Q: What does r2SCAN give for ZnAg3 (Pmmm)?
A: The volume is 16.5 Å³/atom.

Q: What does PET-OMat-S (machine-learned potential) give for ordered Mn3In0.5Ga0.5C (Fm-3m)?
A: The volume is 11.5 Å³/atom.

Q: What does PBEsol give for ordered In0.8Ga0.2As0.2Sb0.8 (Imm2) (P = 4.5 GPa)?
A: The volume is 29.6 Å³/atom.

Task: estimate the r2SCAN result for Sr4Ir4CdInSi2 (I4mm).
Answer: volume 24.4 Å³/atom